Computed values

cubic boron nitride, Znᵢ, electrically neutral
functional: r2SCAN
distance from Zn to N (the nearest N): 1.80 Å
stretching force constant between Zn and N (the nearest N): 21.5 eV/Å²
distance from Zn to N (the 2nd nearest N): 1.81 Å
stretching force constant between Zn and N (the 2nd nearest N): 20.3 eV/Å²
distance from Zn to N (the 3rd nearest N): 1.83 Å
stretching force constant between Zn and N (the 3rd nearest N): 18.2 eV/Å²